* ZrIr3(100) [Pm-3m]/LaAlO3(100) [Pm-3m] stack, fit 3: r²SCAN+rVV10 (remark: this method failed a lab check: work of separation) work of separation W_sep 3.06 J/m^2
* I4/mmm Ba2PbO4(001) on Pm-3m BaSnO3(110), fit 3: r²SCAN+rVV10 work of separation W_sep 0.745 J/m^2, minimum interfacial distance 2.52 Å, interface dipole Δ -1.42 eV